Calculated properties

At the transition-state theory on optB88-vdW//r²SCAN+rVV10 level, the reaction [C2H3O2]* + Mo(NtBu)2(NMe2)2 → NMe2* + [C2H3O2]Mo(NtBu)2(NMe2)* (Mo(NtBu)2(NMe2)2 = bis(tert-butylimido)bis(dimethylamido)molybdenum) at a full inhibitor layer of acetic acid (bound by AcOH → C2H3O2* + ½ H2; 5.6 per nm²) on clean TiN(100) surface (1.78 nm² cell, gas at 10 Pa) (remark: not checked against measurements; from a constrained structure, not a true saddle; its electronic state is in doubt; the final products' energy is unknown; with estimated vibrations) shows a log10 of the net rate per site in s⁻¹ at 150 °C, for this reaction in the absence of competing ones of -45.1, a log10 of the net rate per site in s⁻¹ at 250 °C, for this reaction in the absence of competing ones of -37.9 and a log10 of the net rate per site in s⁻¹ at 350 °C, for this reaction in the absence of competing ones of -32.9.